1. Sn₂CdHgSe₄ (Pm, #6): rev-vdW-DF2 ΔE_mix vs. R3m SnHgSe₂ and R3m SnCdSe₂ 0.522 meV per atom